| crystal | space group | case | method | ionization potential [eV] |
|---|---|---|---|---|
| SiGe | C2/c | (001) surface, 13.9 Å film, hydrogen-capped | PBE | 4.72 |